Calculated properties

Task: estimate the rev-vdW-DF2 result for atomic H adsorbed on Ru(10-15) precovered with 0.6 cymene per nm² (1.69 nm² cell, cymene: p-cymene) (remark: this method missed its lab check on clean surfaces; the search may have missed a lower arrangement of the layer; the clean surface's cell may differ in width).
Answer: E_ads − E_ads(clean surface), positive if weaker -0.07 eV

Task: estimate the LAK on r²SCAN geometries result for an O atom (bonded to 3 In and 1 Zn; 3.80 Å from the defect) at an O vacancy with one H 2.5 Å away (charge -1; as H on metal; the missing O was bonded to 4 In; the metals nearest to the vacant site are In at 1.6 Å, In at 1.9 Å, In at 2.4 Å, In at 2.6 Å and Zn at 3.6 Å) in a-InZnO (In:Zn = 2:1) (remark: such values missed their lab check; a learned potential made the glass; it may ionize in a larger cell; metals trap two of the electrons, and in HSE06 such forms are almost never as stable as charge +1; the sign means little, as η is near 1).
Answer: NQCC C_Q for ¹⁷O -2.45 MHz

Q: What does ωB97M-V//ωB97X-D3(BJ) give for the gas-phase protolysis TaH3Cp2 + HI → TaH2Cp2I + H2?
A: The ratio of the Eckart tunneling-corrected to the uncorrected rate constant for the highest TS at 100 °C is 1.2, the ratio of the Eckart tunneling-corrected to the uncorrected rate constant for the highest TS at 200 °C is 1.1, the ratio of the Eckart tunneling-corrected to the uncorrected rate constant for the highest TS at 300 °C is 1.1 and the ratio of the Eckart tunneling-corrected to the uncorrected rate constant for the highest TS at 400 °C is 1.

Q: What does transition-state theory with Eckart tunneling on PBE0-D3(BJ)//ωB97X-D3(BJ) give for the gas-phase abstraction Al(CH3CH(CH3)O)(CH3)2 + O → Al(CH3CH(CH3)O)(CH2)(CH3) + OH (remark: in ωB97M-V at 300 °C it's limited by collisions, so only an upper bound; overstated, as the saddle lies below the reactants; the pair may be trapped as a complex)?
A: The log10(k_∞/cm³ molecule⁻¹ s⁻¹) at 100 °C is -9.2, the log10(k_∞/cm³ molecule⁻¹ s⁻¹) at 200 °C is -9.2, the log10(k_∞/cm³ molecule⁻¹ s⁻¹) at 300 °C is -9.1 and the log10(k_∞/cm³ molecule⁻¹ s⁻¹) at 400 °C is -9.1.

Task: estimate the DFT-HSE06 result for Ga on Mg's site next to Ti on Mg's site in MgO [Fm-3m] (in its lowest form at each charge) (remark: not checked against measurements).
Answer: relaxation volume in charge state +1 with the Fermi level at the valence band maximum 3.2 Å³ and relaxation volume ΔV_rel of the +1 charge state, Fermi energy at the conduction band edge 13.6 Å³

Task: estimate the DFT-PBEsol result for the band of the umbrella of CH3 bonded to N (one mode per cell) at the reacting site after the step (O)2Hf(NEtMe)2* + H2O → (O)2Hf(NEtMe)(OH)* + HNEtMe (earlier: Hf(NEtMe)4 binds at O-H and loses NEtMe as HNEtMe, then the grafted group loses NEtMe as HNEtMe to another O-H) on amorphous SiO2 with 4.1 OH per nm² (1.5 nm² cell) (remark: such values missed their lab check in r2SCAN+rVV10; one small patch, and a learned potential made the glass; the product may have lower forms).
Answer: ν̃_harm 1377 1/cm

Q: What does HISS give for an H interstitial near where Al2O3 meets the (110) face of In0.5Ga0.5As (0.1 Å into the amorphous Al2O3 from interface 2, the lower (110) face of In0.5Ga0.5As against Al2O3, bonded to 1 As at charge +1, bonded to 1 As at charge -1) (remark: one site in one model; one charge is only metastable; the same calculation in HSE06 missed its lab check)?
A: The defect transition level (+1/0) above E_V of In0.5Ga0.5As is 1.61 eV.

Task: estimate the r²SCAN ΔSCF on r²SCAN+rVV10 geometries result for a surface Ti atom (bonded to 5 O, and to O of the adsorbate; 0.8 Å below the adsorbate-free surface's top heavy atom) beside adsorbed atomic O on bare (101) surface of anatase TiO2 (coverage 0.86 per nm²) (remark: its calibration, in a metal, may not carry over; less sure for a transition metal in a compound).
Answer: binding energy E_b of the titanium 2p3/2 level with respect to the vacuum level of the surface without adsorbates (calibrated to one measured line) 463.25 eV

Task: estimate the r²SCAN+rVV10 result for a shorted capacitor of tetragonal (P4mm) PbTiO3 (001) between RuO2-ended SrRuO3(001) electrodes (17 cation planes thick, ending in PbO, cubic perovskite SrRuO3 strained to fit the film, abrupt single-domain model, with La in place of all the outermost cations at its top interface, polarized away from the top interface, planes counted from the interface that the polarization points away from) (remark: not checked against measurements).
Answer: out-of-plane polar displacement of cations relative to anions in cation layer 1 0.07 Å, out-of-plane polar displacement of cations relative to anions in cation layer 2 0.30 Å, out-of-plane polar displacement of cations relative to anions in cation layer 3 0.39 Å, out-of-plane polar displacement of cations relative to anions in cation layer 4 0.29 Å, out-of-plane polar displacement of cations relative to anions in cation layer 5 0.39 Å and out-of-plane polar displacement of cations relative to anions in cation layer 6 0.29 Å

Q: What does rev-vdW-DF2//r²SCAN+rVV10 give for the (11-20) face of 4H-SiC, initially bare, after adsorbing 14.9 HCl per square nanometre (1.07 nm² cell) (remark: a rebuilt layer, which a real surface needn't reach; r2SCAN+rVV10 missed its lab check on level shifts)?
A: The ΔE_vac vs. the unmodified surface (referenced to the potential deep in the slab) is 0.79 eV.

Q: What does PBEsol on r²SCAN geometries give for vacancy-mediated Rh diffusion in hexagonal titanium silicide (Ti5Si3) [P63/mcm] (on Ti's site, paired with a vacancy of Ti, rich limits set by the pure elements or spontaneous vacancies, ignoring other compounds) (remark: the same calculation in r2SCAN missed its lab check; diffusion in real samples may be far faster)?
A: The Q with thermal equilibrium vacancies (Ti-rich limit) is 5.60 eV and the Q with thermal equilibrium vacancies (Si-rich limit) is 4.26 eV.

Q: What does binary-encounter-Bethe (BEB) theory on G0W0 levels//ωB97X-D3(BJ) give for gaseous PdCl2 (name: palladium dichloride) (remark: not checked against measurements)?
A: The electron-impact total ionization cross section (TICS) at 100 eV is 12.1 Å², the electron-impact total ionization cross section (TICS) at 200 eV is 9.68 Å², the electron-impact total ionization cross section (TICS) at 500 eV is 5.76 Å² and the electron-impact total ionization cross section (TICS) at 1000 eV is 3.51 Å².

Task: estimate the DFT-HSE06 result for Ca on Al's site next to Cl on O's site in α-Al2O3 [R-3c] (charge +2, spin 1, about C1 symmetry).
Answer: combined contribution of all aluminum atoms to the net spin magnetisation -0.03 electrons, combined contribution of all calcium atoms to the net spin magnetisation 0.03 electrons, combined contribution of all chlorine atoms to the net spin magnetisation 0.01 electrons and combined contribution of all oxygen atoms to the net spin magnetisation 1.99 electrons

Task: estimate the LAK on r²SCAN geometries result for a Zn atom (bonded to 4 O at 1.95 to 2.01 Å) in amorphous In-Zn oxide (In:Zn = 1:2) (defect-free, quenched sample 3) (remark: such values missed their lab check; a learned potential made the glass).
Answer: ⁶⁷Zn quadrupole coupling C_Q (eQV_zz/h) 18.3 MHz

Q: What does PBEsol on r²SCAN+rVV10 geometries give for In/Ta-substituted SrZrO3 in the perovskite structure (1 Zr-site In and 1 Zr-site Ta per 8 f.u.) (lowest arrangement found, stress-free, space group P-1, pseudocubic axes a ≤ b ≤ c) (remark: not checked against measurements)?
A: The average strontium Born charge along a is 2.46 e, the average Z*_bb(Sr) is 2.51 e, the mean strontium Born dynamical charge along c is 2.54 e, the average zirconium Born charge along a is 5.89 e, the average Z*_bb(Zr) is 5.88 e and the mean zirconium Born dynamical charge along c is 5.92 e.

Task: estimate the TASK result for an O vacancy with added H near the interface of orthorhombic Hf0.5Zr0.5O2(100) on amorphous SiO2 (1.8 Å into the orthorhombic Hf0.5Zr0.5O2 from interface 2) (remark: one site in one model; a metastable level in HSE06; the same calculation in HSE06 missed its lab check).
Answer: position of the +1/0 level above the valence-band top of orthorhombic Hf0.5Zr0.5O2 4.45 eV and position of the 0/-1 level above the valence-band top of orthorhombic Hf0.5Zr0.5O2 4.46 eV